crystal, case, functional, remark, enthalpy change of the reaction at 298 K [kJ mol⁻¹], free enthalpy of reaction Δ_rG at 100 °C and 1 bar [kJ mol⁻¹], free enthalpy of reaction Δ_rG at 200 °C and 1 bar [kJ mol⁻¹], free enthalpy of reaction Δ_rG at 300 °C and 1 bar [kJ mol⁻¹], free enthalpy of reaction Δ_rG at 400 °C and 1 bar [kJ mol⁻¹]
gas-phase abstraction Ir(MeCp)(cod) + H → Ir(cyclo[C(CH2)CHCHCHCH])(cod) + H2, "cod: 1,5-cyclooctadiene", ωB97M-V//ωB97X-D3(BJ), this method missed its lab check on transition metals' reaction enthalpies, -44.4, -50.5, -52.4, -54.4, -56.4